Simulation summary

Compound & Symmetry & Case & Theory & Remark & Result \\
\hline
beta-Ga2O3 & - & Mg dopant on a Ga site adjacent to a C dopant on an O site, charge 0, spin 1/2, on the O site with 3 Ga at a mean 1.91 Å and the Ga site with 6 O at a mean 2.00 Å, about C1 symmetry, nucleus: O with 3 Ga at 1.84 to 1.91 Å, 2.94 Å from the atom with the most spin & r2SCAN on HSE06 geometries & in a test radical the isotropic part was over 25% off the all-electron value & a_iso(¹⁷O) -22.0 MHz; uniaxial hyperfine constant b of the oxygen-17 nucleus (A∥ = a + 2b) -4.60 MHz \\
amorphous InGaZnO4 with 6.9 OH per nm² & - & band of the O-H stretch of OH bonded to Ga and In (one mode per cell) at the reacting site after the step O-H* + O-SiH2(NHtBu)* → (O)2SiH2* + tBuNH2 (earlier: SiH2(NHtBu)2 binds at O-H and loses NHtBu as tBuNH2), 1.2 nm² cell & DFT-PBEsol & not checked against measurements; one small patch, and a learned potential made the glass; the product may have lower forms; rough, from few k-points & per-cell infrared absorption intensity summed over x and y in the surface plane 45 km/mol \\
CH3I* → CH3* + I* step on a θ-CuAl2(101) slab with mixed Al/Cu termination & - & - & rev-vdW-DF2 & - & carbon-iodine distance in the activated complex (bond being broken) 2.71 angstrom; magnitude of the imaginary frequency at the transition state in the rigid-slab approximation 320 cm-1; net Bader charge of the adsorbate at the transition state -0.39 e; ΔE_ZPE‡ for the forward reaction -0.06 eV \\
Mg/Nb co-doped tetragonal HfO2 (P42/nmc) with 6.25% Mg and 12.5% Nb on the cation sites & - & stress-free, one quasi-random Hf26Nb4Mg2O64 cell & r2SCAN+rVV10 & the tetragonal cell is distorted, and is tetragonal only on average & mean Nb charge state from Bader partitioning, positive for electron loss 2.87 e; mean Hf charge state from Bader partitioning, positive for electron loss 2.73 e; mean Mg charge state from Bader partitioning, positive for electron loss 1.77 e; mean O charge state from Bader partitioning, positive for electron loss -1.35 e \\
α-cristobalite SiO2(101) with 4.9 single silanols per nm² & - & reaction O-Co(C5H5)* + NH3 → O-Co(NH2)* + CpH (co-reactant's ligand exchange; following O-H* + CoCp2 → O-Co(C5H5)* + CpH; the grafted Co is bonded to one O and one OH of the surface), 1.63 nm² cell & rev-vdW-DF2//r2SCAN+rVV10 & not checked against measurements; the reference surface isn't in its lowest form & E_des of the gaseous product 1.54 eV \\
hydroxylated monoclinic ZrO2(-111), with 4.5 bridging OH per nm² & - & C atom (in C5H5Zr; bonded to H, 2 C and Zr; one of 5 alike) of the adsorbed product of the step O-H* + (O)2Zr(C5H5)(NMe2)* → (O)3Zr(C5H5)* + HNMe2 (earlier: ZrCp(NMe2)3 binds at O-H and loses NMe2 as HNMe2, then the grafted group loses NMe2 as HNMe2 to another O-H), coverage 0.75 per nm² & HSE06 ΔSCF on r2SCAN+rVV10 geometries & its lab check passed, but had no case like this; the product may have lower forms & BE(C 1s) relative to E_vac of the surface prior to adsorption (single-line experimental calibration) 289.69 eV \\
O vacancy with added N near the amorphous HfO2/amorphous InGa3Zn2O8 interface & - & 1.4 Å into the amorphous InGa3Zn2O8 from interface 1 & hybrid DFT (HSE06) & one site in one model; includes a wider rearrangement of the stack; a lower state of another sort isn't counted; a lower structure may be missing; not checked against measurements & binding energy E_b referenced to an isolated N atom, positive for a bound state, for the Fermi level at the conduction band minimum of amorphous InGa3Zn2O8 2.86 eV \\
theta-Al2O3 & - & O vacancy adjacent to a Hf dopant on an Al site, charge 0, spin 1/2, on the Al site with 6 O at a mean 1.93 Å and the O site with 3 Al at a mean 1.79 Å, about Cs symmetry, nucleus: Hf with 5 O at 2.07 to 2.27 Å, part of the defect and with the most spin & DD-PBE0 on HSE06 geometries & hardly checked against measurements for such a metal; the orbital term is left out, and may be large; the isotropic part lacks core polarization & isotropic component of the ¹⁷⁷Hf hyperfine tensor 26.3 MHz; dipolar ¹⁷⁷Hf hyperfine coupling constant T (A∥ = a_iso + 2T) -17.2 MHz \\
the reaction NH3* → NH2* + H* on Rh(111) precovered with 2.5 Me-amd per nm² & - & 1.57 nm² cell, Me-amd: N,N'-dimethylacetamidinate & harmonic transition-state theory on RPBE//rev-vdW-DF2 & - & log10 k_f(200 °C) in s⁻¹ 2.8; log10 k_f(300 °C) in s⁻¹ 4.7; log10 k_f(400 °C) in s⁻¹ 6.1; 300 °C reverse rate constant per site at unit coverages, log10(k/s⁻¹) 4.0; log10 γ (reaction probability per gas-phase collision with the surface, no blocking by the layer, 300 °C) -11.6 \\
Aurivillius-phase SrBi2Ta2O9 & Cmc21 & Mg on Bi's site, in the growth that favours it most, with chemical potentials relative to the elements of -4.87 eV for Mg and -1.73 eV for Bi & r2SCAN with HSE06 band edges & not checked against measurements & ΔE_f(q = +1) with the Fermi energy at the VBM 1.16 eV; ΔE_f(q = -1) with the Fermi energy at the VBM 3.17 eV; energy of defect formation with the Fermi level at the gap centre 1.29 eV \\
hydrolysis of the Si-Si bond in Si(SiH3)F2-SiH3 (a cluster model of silicon) in aqueous solution & - & 2 further explicit waters, in pure water, associative path & LC-ωPBE-D3(BJ)/SMD//B3LYP-D4 & this method missed its lab check; the change with temperature is unreliable & log10 of the per-bond transition state theory rate in s⁻¹ at 80 °C in pure H2O -4.7; log10 of the per-bond transition state theory rate in s⁻¹ at 160 °C in pure H2O -3.1 \\
Pd3Be & Cmcm & - & r2SCAN + SOC & not checked against measurements & specific Sharvin conductance, (001) plane 0.529 ×10¹⁵ S/m²; specific Sharvin conductance, (100) plane 0.736 ×10¹⁵ S/m²; specific Sharvin conductance, (010) plane 0.561 ×10¹⁵ S/m²; specific Sharvin conductance, (110) plane 0.712 ×10¹⁵ S/m²; specific Sharvin conductance, (101) plane 0.700 ×10¹⁵ S/m²; specific Sharvin conductance, (011) plane 0.525 ×10¹⁵ S/m² \\
Ge-site-doped SiGe (F-43m) with 3.7×10²⁰ Se atoms per cm³ (1.56% of that sublattice) & - & ordered alloy, periodic array of neutral dopants, at the undoped r2SCAN lattice, no spin-orbit coupling & TASK on r2SCAN geometries & not checked against measurements; its carriers are neither clearly free nor bound & energy shift of the top of the valence band on doping, with the cores of the host atoms lined up -0.048 eV; valence-band-edge spectral weight after doping 98 %; Se contribution to the valence band maximum 0.8 % \\
fluorinated bixbyite Y2O3(111), with 3.1 bridging F per nm² & - & surface F atom (bonded to 3 Y; 0.3 Å above the adsorbate-free surface's top heavy atom) beside reacted SiMe3Cl (split into C3H9Si (on O) and Cl (on Y)), coverage 0.52 per nm² & HSE06 ΔSCF on r2SCAN+rVV10 geometries & its lab check passed, but had no case like this; other products may be lower & BE(F 1s) relative to E_vac of the surface prior to adsorption (single-line experimental calibration) 688.16 eV \\
HfSiO4 & I41/amd, no. 141 & N dopant on an O site adjacent to a F dopant on an O site, charge -1, spin 1/2, about Cs symmetry, nucleus: O with 1 Si at 1.65 Å and 2 Hf at 2.08 to 2.25 Å, 1.65 Å from the atom with the most spin, mean of 2 alike & r2SCAN on HSE06 geometries & this charge is never the stable one & spin density integrated over the atom's Voronoi cell 0.045 electrons \\
otherwise H-saturated Si(110) surface & - & band of the Si-H stretch of SiH bonded to three Si (2 modes per cell) beside the reacting site before the step BH3(g) → BH2* + H* (at two bonded surface atoms (bare Si and bare Si)), 1.3 nm² cell & DFT-PBEsol & not checked against measurements & infrared intensity per cell for polarization perpendicular to the surface 16 km/mol \\
pristine Ru(0001) & - & band of the skeletal bend at C bonded to O, Ru and W (mixed with the skeletal bend at W bonded to four C and four Ru; the lower in wavenumber of 2 such; one mode per cell) at the reacting site after the step W(CO)5* → W(CO)4* + CO* (earlier: W(CO)6 dissociates at its bond to CO), 1.0 nm² cell & r2SCAN+rVV10 & not checked against measurements; the product may have lower forms & infrared intensity per cell for polarization perpendicular to the surface 0.2 km/mol \\
Ir(111), with a quarter layer of O in fcc hollows (2×2) & - & C atom (in C4CrO4; bonded to O and Cr; one of 3 alike) of reacted Cr(CO)6 (split into C4CrO4 (on Ir), CO2 (with O from the slab, with no bond to the surface) and CO (on Ir)), coverage 0.98 per nm² & PBEsol ΔSCF on r2SCAN+rVV10 geometries & not checked against measurements; other products may be lower & C 1s CLS with the bare substrate's work function added, vs. gaseous Cr(CO)6 (C site bonded to O and Cr) -2.12 eV \\
Ta54N36O10 in amorphous form & - & melt-quenched & r2SCAN on PBEsol geometries & a learned potential made the glass & approximate fraction of the projected DOS at the Fermi energy on Ta atoms 91 %; approximate fraction of the projected DOS at the Fermi energy on N atoms 7 %; approximate fraction of the projected DOS at the Fermi energy on O atoms 2 % \\
amorphous multicomponent oxide with In, Ga and Zn cations in a mole ratio of 1:3:6 & - & O atom (of a hydroxyl; neighbours Ga at 1.86 Å (which has 4 O), Zn at 1.97 Å (4 O); H at 1.018 Å; 1.02 Å from the defect) at interstitial H (charge +1; as a hydroxyl; nearest metals Ga at 2.2 Å, Zn at 2.3 Å, Zn at 2.3 Å, Zn at 2.7 Å and Zn at 2.8 Å), 1 eV broadening, energy scale calibrated to ZnO's measured peak & r2SCAN with a full core hole & such values missed their lab check; a learned potential made the glass; includes a lasting rearrangement of the glass & O K-edge XANES onset energy at σ = 0.25 Mb 533.74 eV; spectral centroid E_c of the oxygen K-edge absorption in the range 528 to 548 eV 539.71 eV; photon energy at the only peak of the oxygen K-edge X-ray absorption spectrum 539.2 eV \\
amorphous indium gallium oxide with an atomic In:Ga ratio of 2:1 & - & O atom (neighbours Ga at 1.87 Å (which has 4 O), Ga at 1.91 Å (4 O), In at 2.33 Å (6 O), In at 2.37 Å (7 O); 3.96 Å from the defect) at an O vacancy (charge 0; the missing O was bonded to 3 In and 1 Ga; nearest metals In at 2.0 Å, In at 2.1 Å, In at 2.1 Å, Ga at 2.3 Å and Ga at 4.0 Å) & LAK with a full core hole on r2SCAN geometries & such values missed their lab check; a learned potential made the glass; it may ionize in a larger cell & O K-edge absorption onset shift relative to the same atom without the defect 0.46 eV; ΔE_centroid (O K-edge XAS, relative to the same atom without the defect) 0.17 eV \\
amorphous multicomponent oxide with In, Ga and Zn cations in a mole ratio of 2:1:2 & - & O atom (bonded to 2 In and 1 Zn; 3.41 Å from the defect) at interstitial H (charge -1; as a hydroxyl; nearest metals Zn at 2.5 Å, In at 2.8 Å, In at 3.0 Å, In at 3.1 Å and Zn at 3.2 Å) & LAK on r2SCAN geometries & such values missed their lab check; a learned potential made the glass; metals trap two of the electrons, and in HSE06 such forms are almost never as stable as charge +1 & ¹⁷O quadrupolar coupling constant C_Q 4.82 MHz \\
single adatom of Sb at a step of type A (square microfacet) on Zn(0001) & - & - & transition-state theory on RPBE with r2SCAN+rVV10's prefactor & the same calculation in r2SCAN+rVV10 missed its lab check on barriers; only a scale, as the barrier is under 3 kT & Γ_ex per path for step descent at 100 °C 1.6e+11 s⁻¹; Γ_ex per path for step descent at 250 °C 3.4e+11 s⁻¹; Γ_ex per path for step descent at 400 °C 5.2e+11 s⁻¹ \\
pristine (0001) facet of β-phase Si3N4 & - & F atom (bonded to Si of the surface; F-surface Si 1.58 Å) of reacted SF6 (split into F2S (on N) and 4 × F (on Si)), coverage 0.67 per nm² & PBEsol ΔSCF on r2SCAN+rVV10 geometries & its lab check passed, but had no case like this; the surface is metastable, as it has a lower form; other products may be lower & BE(F 1s) relative to E_vac of the surface prior to adsorption (single-line experimental calibration) 691.27 eV \\
amorphous Al2O3 on amorphous InGaZn4O7 & - & Ga atom (bonded to 4 O at 1.83 to 1.90 Å; 3.0 Å from the defect's centre; 3.5 Å into the amorphous InGaZn4O7 from the interface) at an O vacancy (charge +2; 1.0 Å into the amorphous InGaZn4O7 from the interface) in a stack & HSE06 ΔSCF & atoms' shifts narrowly missed their lab check; one small model of the interface; includes a wider rearrangement of the stack & Ga 2p core-level shift relative to the same atom in the defect-free structure 0.01 eV \\
amorphous In-Zn oxide (In:Zn = 1:5) & - & Zn atom (neighbours O at 1.92, 1.96 and 1.97 Å; nearest metal Zn at 2.91 Å; 4.09 Å from the defect) at an O vacancy holding one H (charge 0; as H on metal; the missing O was bonded to 1 In and 3 Zn; nearest metals Zn at 1.9 Å, Zn at 2.2 Å, Zn at 2.2 Å, In at 2.7 Å and Zn at 3.1 Å) & DFT (r2SCAN) & a learned potential made the glass; it may ionize in a larger cell; this form is never the stable one in HSE06 & integrated s spin density within the atom's PAW sphere 0.035 electrons; p contribution to the atom's net spin in its projector augmented-wave (PAW) sphere 0.036 electrons; atomic d spin population ρ_d within the PAW radius 0.008 electrons \\
amorphous gallium zinc oxide with an atomic Ga:Zn ratio of 1:2 & - & Ga atom (bonded to 4 O; 3.51 Å from the defect) at interstitial H (charge -1; as a hydroxyl; nearest metals Ga at 2.5 Å, Zn at 2.6 Å, Ga at 2.7 Å, Zn at 2.7 Å and Zn at 2.7 Å) & LAK on r2SCAN geometries & such values missed their lab check; a learned potential made the glass; metals trap two of the electrons, and in HSE06 such forms are almost never as stable as charge +1 & ⁷¹Ga NMR quadrupolar coupling parameter C_Q 10.5 MHz \\
single H_Mo defect on a site 4.0 Å under the stepped (321) surface of Mo & - & H sits at the side of the vacancy, whose formation is included & RPBE on rescaled rev-vdW-DF2 geometries & the same calculation in rev-vdW-DF2 missed its lab check on pure metals & H-for-Mo substitution energy vs. ½ H2(g) and bulk Mo 2.53 eV \\
amorphous indium gallium oxide with an atomic In:Ga ratio of 1:1 & - & O atom (bonded to 3 Ga; 3.84 Å from the defect) at interstitial H (charge +1; as a hydroxyl; nearest metals In at 2.4 Å, Ga at 2.4 Å, Ga at 2.5 Å, In at 2.6 Å and In at 3.8 Å) & HSE06 on r2SCAN geometries & such values missed their lab check; a learned potential made the glass & ¹⁷O quadrupolar coupling constant C_Q 7.06 MHz \\
o-HfO2 & Pca21, no. 29 & O vacancy adjacent to an Y dopant on a Hf site, charge +2, spin 1/2, on the O site with 3 Hf at a mean 2.10 Å, about C1 symmetry, nucleus: Hf with 7 O at 2.01 to 2.25 Å, 3.09 Å from the atom with the most spin & hybrid DFT (HSE06) & the electron may be partly the host's own; the isotropic part lacks core polarization & ¹⁷⁷Hf A-tensor eigenvalue of smallest magnitude -6.28 MHz; principal component of A(¹⁷⁷Hf) with the second-largest magnitude -6.50 MHz; ¹⁷⁷Hf HFC principal value A_ii (greatest in magnitude) -6.89 MHz \\
GaAs & - & Ga vacancy adjacent to a N dopant on an As site, charge -3, C3v symmetry, local vibrational mode: the highest of 2, 2-fold degenerate & PBEsol at r2SCAN's lattice & - & ω_harm (64-site cell, 1 k-point) 594 cm-1 \\
Al(CH3)2 adsorbed on Al/Ni-terminated NiAl(110) precovered with 2.4 dmap per nm² & - & 1.64 nm² cell, dmap: 1-dimethylamino-2-propoxide & rev-vdW-DF2 & this method missed its lab check on clean surfaces; the layer rearranges into a higher form than its reference, and a lower one may exist; the layer has a lower arrangement that the search missed & formation energy with Al(s), CH4(g) and H2(g) as reference states 0.39 eV \\